Calculated properties

1. Zr₄Al₃ [P6/mmm], V(Zr)-Oᵢ pair, V_Zr on the 2e site: r2SCAN + defect scattering theory (remark: not checked against measurements) average residual resistivity per at.% over crystal directions, dilute limit 44.1 μΩ cm per at.%, dilute-limit defect resistivity per at.% for current along a 53.3 μΩ cm per at.%, specific residual resistivity along the c axis (dilute limit) 25.6 μΩ cm per at.%
2. amorphous Ga-Zn oxide (Ga:Zn = 5:1), O atom (bonded to 4 Ga; 3.27 Å from the defect) at an O vacancy (charge 0; the missing O was bonded to 3 Ga; nearest metals Ga at 1.6 Å, Ga at 1.7 Å, Ga at 2.3 Å, Ga at 3.2 Å and Ga at 3.3 Å): HSE06 on r2SCAN geometries (remark: such values missed their lab check; a learned potential made the glass; includes a lasting rearrangement of the glass) C_Q (e²qQ/h) of ¹⁷O -2.68 MHz
3. Ta(CH₃O)₅ + AlCl₃ → Ta(CH₃O)₄Cl + Al(CH₃O)Cl₂ (gas-phase ligand exchange): PW6B95-D3(BJ)//ωB97X-D3(BJ) (remark: not checked against measurements) enthalpy of the singlet transition state for step 1 of 2 relative to the separated reactants at 298 K -167.9 kJ mol⁻¹
4. reaction Ru(CH2CHCH2)2(cod)* → Ru(CH2CHCH2)(cod)* + CH2CHCH2* on Ru(0001) precovered with 7.5 O per nm², 1.59 nm² cell, cod: 1,5-cyclooctadiene: r2SCAN+rVV10//rev-vdW-DF2 (remark: the same calculation in rev-vdW-DF2 missed its lab check on clean surfaces' barriers; the saddle is mainly another motion than the bond's breaking) activation barrier relative to the adsorbed reactant 1.41 eV